Computed values

When HfGeO4 (I4_1/amd) is calculated with PET-OMat-S (machine-learned potential), the single-crystal elastic constant C44 is 87.40 GPa, the highest Γ-point phonon frequency of the simulation cell is 870.9 cm-1, the Poisson's ratio from the Hill-averaged bulk and shear moduli is 0.311, the longitudinal wave velocity of the polycrystalline aggregate is 6.561 km/s, the polycrystalline shear wave velocity is 3.435 km/s and the Debye temperature derived from elastic moduli is 501.9 K.
We ran DD-r2SCANH+SOC on Cs3Ag2Cl2Br3 (I4/mmm) (+1% uniaxial strain along [110]) and found that its theoretical energy gap is 5.38 eV.
We ran DFT-r2SCAN on ZnIn2SnAs4 (I-42m) and found that its lattice parameter a is 5.984 angstrom, its c is 12.01 angstrom, its ρ is 5.510 g/cc and its average nearest-neighbor distance is 2.538 angstrom.
When RuSi2 (P4/mmm) is calculated with DFT (LDA), the V/N is 14.0 Å^3/atom.
When Y5Ge2O12 (C2/m) is calculated with DFT-PBEsol, the bulk modulus K is 165 GPa.
We ran DFT-r2SCAN on HfTiO4 (P2/c) (on the lattice of HfZrO4) and found that its average nearest-neighbor distance is 2.021 angstrom and its average of the 6 shortest interatomic distances from the Ti site is 2.044 angstrom.
When Zn4SSe2Te (R3m) is calculated with DFT-r2SCAN, the ΔHf is -0.47 eV/atom.
We ran r2SCAN+rVV10 on Cu2NiSiS3Te (Cm) and found that its ΔHf is -0.44 eV/atom.
When Al2Ge (P6_3/mmc) is calculated with r2SCAN+D3(BJ), the lowest Γ-point phonon frequency excluding acoustic modes (imaginary reported as negative) is 50.40 cm-1.
When Y3LuB4 (Cm) is calculated with DFT-PBEsol, the longitudinal wave velocity of the polycrystalline aggregate is 4.935 km/s, the polycrystalline shear wave velocity is 2.992 km/s and the Debye temperature derived from elastic moduli is 380.3 K.
We ran DFT-HSE06 on Y4ScAl5 (P4/mmm) and found that its ΔHf is -0.49 eV/atom.
We ran DFT-PBEsol on AlCu (P6/mmm) (+2.4% uniaxial strain along [1-100]) (remark: doubtful) and found that its strain energy is 3.158 meV atom⁻¹.
When CsGaCdBr6 (P312) (on the lattice of CsScCdBr6) is calculated with DFT-PBEsol, the lowest Γ-point phonon frequency excluding acoustic modes (imaginary reported as negative) is 32.58 cm-1.
When Ba2Al3Sn (Pmm2) (on the lattice of Ba2Ga3Sn) is calculated with DFT-PBEsol, the electron-phonon resistivity at 300 K is 151.0 μΩ-cm.
We ran r2SCAN+rVV10 on ScCo4Zn (F-43m) and found that its net magnetization is 0.97 Bohr magnetons per atom.
We ran DFT-HSE06 on spinel Mg2SiO4 (+3% uniaxial strain along [111], other dimensions held) and found that its theoretical energy gap is 6.58 eV. When unstrained Mg2SiO4 (forsterite, olivine, Pnma) is measured, the band gap is 8.8 eV (approximate).
We ran MACE-MPA-0+D3(BJ) (machine-learned potential) on CdHgZn2Se4 (I-4) and found that its V/N is 25.8 Å^3/atom.
When HfGeSe4 (I4_1/a) is calculated with SevenNet-l3i5 (machine-learned potential), the single-crystal elastic constant C44 is 22.13 GPa, the Poisson's ratio from the Hill-averaged bulk and shear moduli is 0.359, the longitudinal wave velocity of the polycrystalline aggregate is 3.892 km/s, the polycrystalline shear wave velocity is 1.824 km/s and the Debye temperature derived from elastic moduli is 213.1 K.
We ran DFT-PBEsol on TiIr4Al3 (I4/mmm) and found that its V/N is 13.8 Å^3/atom.
We ran PET-OMat-S (machine-learned potential) on Nb2FePtSn2 (I-42d) (-1.5% biaxial strain in the (100) plane) and found that its V/N is 18.9 Å^3/atom.
We ran DSH+SOC on Ba3Sb2O8 (R-3m) (on the lattice of Ba3As2O8) and found that its theoretical minimum direct band gap is 6.383 eV.
When IrPdSi2 (Pmc2_1) is calculated with DFT-HSE06, the ΔHf is -0.79 eV/atom.
When Zn2Sn2Se3Te (Cm) is calculated with DFT-HSE06 (remark: doubtful: it relaxed to a cell whose proportions differ from the given one's by over 8%), the conduction-band effective mass is 0.35 m₀.
We ran mBEEF on Hf2AuAg3 (P4mm) (remark: doubtful: it includes the strain energy of another functional's geometry) and found that its ΔHf is -0.21 eV/atom.